| crystal | space group | case | theory | result | experiment |
|---|---|---|---|---|---|
| Li2 O9 Si4 | Pbcn | - | r2SCAN+rVV10 | formation energy per atom -2.91 eV per atom | - |
| YCoSi | P4/nmm | elements: metals | r²SCAN | minimum swap energy ΔE_swap over pairs of unlike atoms 2.81 eV | - |
| Ba1 Ni1 O2 | Cmcm | - | r²SCAN | formation energy per atom -2.06 eV per atom | - |
| Ca1 Mg4 O5 | C2/m | point defect Cuᵢ | the study of a defect (r2SCAN, against HSE06's band edges) | E_form (mid-gap Fermi level, growth conditions favoring the defect) 5.05 eV; mid-gap formation enthalpy ΔHf of the Cu interstitial (Δμ_Cu = 0 relative to the element) 5.05 eV | - |
| Cd1 Sn4 Te5 | I4/m | - | r2SCAN+rVV10 | formation energy per atom -0.30 eV per atom | - |
| orthorhombic LaYO₃ | - | - | GGA-PBEsol | formation energy per atom -3.54 eV per atom | - |
| Al1 As1 Ge1 O6 | P4₂nm | - | r²SCAN | EST(h⁺) 0.09 eV; single-particle level of the hole polaron measured from the VBM 0.87 eV | - |
| Ge4 O12 Sr1 Y2 | P4/nbm | point defect V(Sr)⁰, strontium chemical potential at its upper limit | r²SCAN | ΔEf 12.35 eV | - |
| O3 Sc1 Y1 | Pnma | - | r2SCAN, of the electrons alone, at long wavelengths | birefringence δ 0.054; refractive index 2.085 | - |
| Al1 Lu1 Sc1 | P4mm | - | a learned potential, on a structure that the potential relaxed and DFT didn't | equilibrium volume V0 from ML force field relaxation only (no DFT relaxation) 22.52 A^3/atom; MLFF formation energy E_form of the MLFF-optimised structure without DFT re-optimisation -0.298 eV per atom; ML-potential decomposition energy (negative if stable, structure relaxed by the potential and not by DFT) 45 meV atom⁻¹ | - |
| Na3Sr2GaAs2Te2 | Ibam | - | HSE | calculated minimum direct energy gap 1.88 eV; calculated Eg (with SOC) 1.69 eV | - |
| La | P6/mmm | - | r2SCAN+rVV10 | formation energy per atom 0.01 eV per atom | - |
| Ca2 Ge1 Se4 | Pnma | - | HSE | calculated band gap Eg 2.76 eV | - |
| N21 Na1 Sb6 Sc24(0001) slab | P3̄1m | - | r²SCAN | surface energy per unit area 0.28 J/m2 | - |
| Ge1 Nb2 Te4(001) slab | P2₁/c | - | r2SCAN+rVV10 | surface energy per unit area 0.17 J/m2 | - |
| cubic RbMgF₃ | - | - | PBE0 | DFT-PBE0 energy gap Eg 10.36 eV | - |
| Al3 Y2 Zn1(100) slab | Fmmm | - | r²SCAN | surface energy per unit area 1.32 J/m2 | - |
| Gd2 H3 N1 | Pn3̄m | - | HSE | calculated minimum direct energy gap 0.63 eV; calculated Eg (with SOC) 0.55 eV | - |
| Ba3 Co1 O9 Ta2 | P3̄m1 | - | r2SCAN+U | bulk modulus B0 152 GPa | - |
| Li12 N39 Zr26 | P3̄ | - | r²SCAN | ρ 5.37 g cm⁻³; signed distance to the hull of all other phases (positive above) 76 meV atom⁻¹; cohesive energy per atom 6.22 eV per atom; DOS at EF 0.17 per eV per atom | - |
| Cu1 Rb1 Te1 | P2₁3 | - | GGA-PBEsol | net magnetization 0.00 μB per atom | - |
| Hf15 N15 O9 Ti1 | R3 | point defect V(N)⁰ | r²SCAN | M_tot(with vacancy) − M_tot(pristine) 0.93 μ_B | - |
| Ag1 Ba2 F2 Hg2 Rb1 S2 Se2(131) slab | C2/m | - | r²SCAN | surface energy per unit area 0.34 J/m2 | - |
| rock salt ZnO | - | - | HSE | calculated minimum direct energy gap 3.96 eV | ZnO (hexagonal, P63mc): band gap = 3.3 eV |